First-principles data

compound; symmetry; theory; quasiparticle weight at valence top; quasiparticle weight at conduction bottom
Ta2FePtSn2; I-42d; GW (G0W0@r2SCAN); 0.71; 0.76